amorphous InGaZnO4, Zn atom (neighbours O at 1.83, 1.86 and 1.97 Å; nearest metal Zn at 2.76 Å; 3.94 Å from the defect) at interstitial H (charge +1; as a hydroxyl; nearest metals Zn at 2.6 Å, In at 2.6 Å, Ga at 2.6 Å, In at 2.7 Å and Zn at 2.8 Å); r²SCAN ΔSCF (remark: not checked against measurements; a learned potential made the glass; includes a lasting rearrangement of the glass; without the cell's charged background, about 0.2 eV higher per unit of positive charge); Zn 2p core-level shift (CLS) from the mean Zn binding energy in the pristine film 0.66 eV
isolated slab with 6 metal-atom layers built from bulk P21/c Hf0.5Zr0.5O2 in the (-111) orientation, alternating planes of hafnium and zirconium, uptake of 2 H2O per 44 Å² cell on each face; r²SCAN on r²SCAN+rVV10 geometries (remark: not checked against measurements; sensitive to the arrangement of H); abs. face-to-face vacuum-level offset 0.04 eV
AlN(0001) with F:Al(top) = 3:4, etch step *AlF + HF(g) → *AlF-F + H (on 1 N) (HF splitting its H-F bond), at a site with one Al that starts bonded to F at 1.67, N at 1.91, N at 1.93 and N at 1.93 Å, 1.00 nm² cell; r²SCAN+rVV10 (remark: not checked against measurements; other bonds change too; the polar slab has an unscreened field); energy of the same dissociation from the separated reactants to its lowest product found, which may be bonded otherwise than in the equation -1.56 eV
gas-phase ligand exchange between MoO2F2 and SiCl4 to form MoO2ClF and SiCl3F; ωB97X-D3(BJ); molar activation entropy from infinitely separated reactants along the singlet reaction path at 1 bar and 298 K -167.3 J/(mol K); ΔE_ZPE (singlet TS minus separated reactants) 2.6 kJ/mol
Mo3Al (space group #223), aluminum-site scandium, Δμi ≤ 0 and vacancy E_f ≥ 0 as the only bounds on the rich limits, no limits from other compounds; optB86b-vdW on r²SCAN geometries (remark: not checked against measurements); heat of solution of bulk scandium at the Mo-rich limit 0.69 eV; heat of solution of bulk scandium at the Al-rich limit 1.60 eV
reaction Rh(hfac)(CO)2* + O* → Rh(CF3C(O)CC(CF3)O)(CO)2* + OH* on Rh(111) precovered with 7.6 O per nm², 1.57 nm² cell, hfac: hexafluoroacetylacetonate; RPBE//rev-vdW-DF2 (remark: the layer rearranges into a higher form than its reference, and a lower one may exist; the layer has a lower arrangement that the search missed; the barrier may be too high, as the path starts above the reactants' lowest state; the search may have missed a lower arrangement of the layer); activation energy Ea (reference: reactants adsorbed separately) 3.61 eV
Ge_Ga-doped α-Ga2O3 (R-3c) at 3.12% Ga-site occupancy (1.3×10^21 cm^-3), periodically repeated neutral dopants, lattice constants fixed at the undoped r2SCAN values, no SOC; r²SCAN (remark: not checked against measurements); computed intrinsic band gap of the host material 3.513 eV
the reaction Mo(C6H6)2* → Mo(cyclo[CCHCHCHCHCH])(C6H6)* + H* on Si-terminated tetragonal MoSi2(112) precovered with 6.1 Cl per nm², 1.65 nm² cell; rev-vdW-DF2 (remark: this method missed its lab check on clean surfaces' barriers; the surface itself rearranges; includes a transfer of charge that depends on the cell, and is probably overstated; the layer rearranges into a higher form than its reference, and a lower one may exist; the search may have missed a lower arrangement of the layer; may include a further rebuilding of the surface; only an estimate, as no saddle converged); forward activation barrier from the adsorbed reactant 1.35 eV